{"formula": "perovskite (SrHfO₃)_8 cell with Zn occupying 1 and Nb occupying 2 of the Hf positions", "case": "most stable configuration found, fully relaxed, P1̄ symmetry, pseudocubic a ≤ b ≤ c", "xc": "PBEsol on r2SCAN+rVV10 geometries", "remark": "not checked against measurements", "average BEC of Nb along a [e]": 7.07, "average Born dynamical charge of Nb along b [e]": 6.75, "mean Z*_cc(Nb) [e]": 6.75, "average BEC of Hf along a [e]": 5.90, "average Born dynamical charge of Hf along b [e]": 5.85, "mean Z*_cc(Hf) [e]": 5.84}